compound & method & remark & longest Si-I bond length in the adsorbate [Å] \\
\hline
SiI2N(C(CH3)(NCH3))(CH3) adsorbed on Si-terminated IrSi(011) (axes b < a < c) & rev-vdW-DF2 & some starts fell apart, so it may be short-lived & 2.69 \\